1. I abstraction from adsorbed SiI3OCH(CH2N(CH3)2)(CH3), giving SiI2OCH(CH2N(CH3)2)(CH3)* and I*, on Ni/Si-terminated NiSi(010) (axes b < a < c): r²SCAN+rVV10//rev-vdW-DF2 (remark: the same calculation in rev-vdW-DF2 missed its lab check; it probably has a faster way to split) energy of the activated complex relative to the reactant in the gas phase -1.74 eV
2. Ga atom inserted into amorphous W50Si20N30, relaxed from the largest voids, mean over sites: PBEsol on r²SCAN geometries (remark: the same calculation in r2SCAN missed its lab check; a learned potential made the glass; the glass settled further at some sites; some hops don't start from their lowest state; single hops understate the barrier to diffusion) lowest hopping barrier (single jump) 1.78 eV, E_sol at the TS of the minimum-barrier hop (vs. bulk Ga) 2.18 eV
3. SiMe4 adsorbed on amorphous Al2O3 with 7.2 F per nm², coverage 0.90 per nm², intact: ωB97M-V//r²SCAN+rVV10 (remark: not checked against measurements; one small patch, and a learned potential made the glass; the surface is metastable, as it has a lower form) adsorption energy, defined as E(adsorbate/surface) − E(surface) − E(free adsorbate) -0.62 eV
4. zircon (ZrSiO4), vanadium replacing Si: r2SCAN Q_Bader(V), q = +1 2.28 e, Q_Bader(V), q = 0 2.10 e, Q_Bader(V), q = -1 1.86 e, Q_Bader(V), q = -2 1.63 e
5. clean GaAs (110), reaction AsH3(g) → AsH2* + H* (dissociative adsorption; AsH2 goes to the Ga atom and H to the Sb atom) at two bonded surface atoms (bare Ga and bare Sb), 1.35 nm² cell: transition-state theory on rev-vdW-DF2//r²SCAN+rVV10 (remark: r2SCAN+rVV10 missed its lab check on barriers) base-10 logarithm of the per-site rate (s⁻¹, per free site) of barrier crossing from the gas at 1 Torr and 400 °C -1.2, base-10 logarithm of the per-site rate (s⁻¹, per free site) of barrier crossing from the gas at 1 Torr and 550 °C -0.4, base-10 logarithm of the per-site rate (s⁻¹, per free site) of barrier crossing from the gas at 1 Torr and 700 °C 0.2, log10 k (s⁻¹) for barrier crossing from the adsorbed state, 400 °C 5.9, log10 k (s⁻¹) for barrier crossing from the adsorbed state, 550 °C 7.2, log10 k (s⁻¹) for barrier crossing from the adsorbed state, 700 °C 8.1
6. α-cristobalite SiO2(101) with 4.9 single silanols per nm², reaction Ta-O-H* + GaMe3 → Ta-O-GaMe2* + CH4 (next cycle's ligand exchange; following O-H* + TaCl5 → O-TaCl4* + HCl and then O-TaCl4* + H2O → O-TaCl3(OH)* + HCl and then O-TaCl3(OH)* + H2O → O-TaCl2(OH)2* + HCl and then O-TaCl2(OH)2* + H2O → O-TaCl(OH)3* + HCl and then O-TaCl(OH)3* + H2O → O-Ta(OH)4* + HCl; the grafted Ta is bonded to one O and one OH of the surface), 1.63 nm² cell: r²SCAN+rVV10 ZPE correction to the pre-reaction adsorption energy 0.05 eV
7. P on Si's site with added H near the interface of HfO2/SiO2 on Si(001), 7.2 Å into the Si from interface 1, the upper (001) face of Si against SiO2: HSE06 (remark: one site in one model; the passivant doesn't stay bonded at the defect; not checked against measurements) passivation energy relative to H2 molecules (negative if exothermic) with the Fermi level at Si midgap 1.20 eV
8. bare Ta(110), ordered monolayer of the thiol C6H5F9S (R-SH → RS* + ½ H2, R = 1H,1H,2H,2H-perfluorohexyl), 3.72 molecules per nm², 2 per cell: rev-vdW-DF2 (remark: this kind of calculation missed its lab check; such tilts were far too large) average tail tilt angle from the surface normal 35 degrees
9. SiH3CH3* → CH3* + SiH3* on silicon-terminated tetragonal MoSi2(112) with 16.9 preadsorbed F/nm², 1.24 nm² cell: rev-vdW-DF2 (remark: this method missed its lab check on clean surfaces' barriers; the layer has a lower arrangement that the search missed; the surface itself rearranges; the layer rearranges into a higher form than its reference, and a lower one may exist; may include a further rebuilding of the surface) energy of the activated complex relative to the reactant in the gas phase 3.28 eV
10. porous carbon-doped oxide (SiCOH) with a methyl-to-silicon ratio of 2:3 (Si27C18O45H54 supercell), reaction Si-CH3 + H2S → Si-SH + CH4 of one molecule with one Si-CH3 bond, mean over 3 typical bonds: rev-vdW-DF2 on r²SCAN+rVV10 geometries (remark: the same calculation in r2SCAN+rVV10 missed its lab check on reaction energies; the glass is a bond-switching model) overall reaction energy from the separated molecule and glass to the reacted glass and gaseous by-product (negative if exothermic) -0.60 eV
11. a-SiC:H with 42 at.% H (modeled as Si40C44H60), reaction Si-C + H2S → Si-SH + H-C of one molecule with one Si-C bond, at one 1.9 Å bond picked for a low transition state, with the attacked Si bonded to 4 C, and the leaving C to 4 Si at angles of 86°, 121° and 122° to the bond, at the transition state: r²SCAN+rVV10 (remark: the glass is a bond-switching model) Bader effective charge of the Si being attacked 2.66 e, partial charge (Bader) on the leaving C -2.20 e, Bader charge on the S atom of the molecule -0.48 e, Bader effective charge of the H atom that undergoes transfer 0.01 e
12. bare rutile SnO2(110), ordered monolayer of the phosphonic acid C4H11O3P (R-PO(OH)2 → RPO3H* + H*, R = butyl, H* on a surface anion): rev-vdW-DF2 (remark: this kind of calculation missed its lab check; sensitive to the slab's thickness; at one density or more, not every molecule is bonded to the surface; at one density or more, protons moved, so the layer isn't quite the equation's product; at one density or more, a proton has passed between the heads, so the equation gives their average form) coverage Γ of lowest E per molecule (tested at 2.33, 3.11 and 4.66) 2.33 molecules/nm²
13. GaAs, antisite Ga on the As sublattice complexed with N replacing As (Ga_{As}–N_{As}), charge +1, spin 1/2, about C1 symmetry, nucleus: Ga with 3 Ga at 2.46 to 2.56 Å, part of the defect and with the most spin: HSE06 site spin magnetisation (Voronoi-cell integration) 0.257 electrons, N_s↑ − N_s↓ in the atom's PAW sphere -0.002 electrons, net p-electron spin within the atom's projector augmented-wave sphere 0.213 electrons, d-orbital spin population in the atom's PAW sphere 0.011 electrons
14. amorphous In-Zn-O with In:Zn = 1:5, O atom (neighbours In at 2.01 Å (which has 4 O), Zn at 2.01 Å (4 O), Zn at 2.12 Å (4 O), Zn at 2.27 Å (4 O); 2.29 Å from the defect) at an O vacancy (charge 0; the missing O was bonded to 1 In and 3 Zn; nearest metals Zn at 1.7 Å, Zn at 1.9 Å, Zn at 2.0 Å, In at 2.6 Å and Zn at 3.1 Å): r2SCAN (remark: not checked against measurements; a learned potential made the glass; it may ionize in a larger cell; with the core hole its sign may differ) initial-state O 1s binding energy relative to the average for oxygen in the defect-free film -0.01 eV, initial-state oxygen 1s core-electron binding energy minus that of the same atom without the defect 0.60 eV
15. fluorine-passivated Si(100)-2×1 surface with a single F on every dimer atom, C atom (in C6H15O3Si; bonded to 2 H, O and C; one of 3 alike) of reacted Si(OEt)4 (split into C6H15FO3Si (with F from the slab, with no bond to the surface) and C2H5O (on Si)), coverage 0.85 per nm²: r²SCAN+rVV10 (remark: other products may be lower) d(C–H) 1.09 Å, d(C–O) 1.43 Å, d_C-C 1.51 Å, height above the topmost non-hydrogen atom of the adsorbate-free surface 2.8 Å
16. amorphous indium gallium zinc oxide with an atomic ratio of In:Ga:Zn = 3:2:1, Ga atom (neighbours O at 1.90, 1.94, 1.96 and 1.97 Å; nearest metal In at 2.94 Å; 1.96 Å from the defect) at an O vacancy with one H 2.8 Å away (charge 0; as H on metal; the missing O was bonded to 1 In, 1 Ga and 2 Zn; the metals nearest to the vacant site are Ga at 2.0 Å, In at 2.0 Å, Zn at 2.2 Å, Zn at 2.5 Å and In at 3.6 Å): LAK on r²SCAN geometries (remark: not checked against measurements; a learned potential made the glass; it may ionize in a larger cell; the isotropic part lacks core polarization; this form is never the stable one in HSE06) isotropic average Tr(A)/3 of the ⁶⁹Ga hyperfine tensor 769 MHz, ⁶⁹Ga hyperfine tensor principal component with the smallest absolute value 735 MHz, ⁶⁹Ga hyperfine tensor eigenvalue of second-largest magnitude 736 MHz, largest-magnitude principal value of the ⁶⁹Ga hyperfine tensor 837 MHz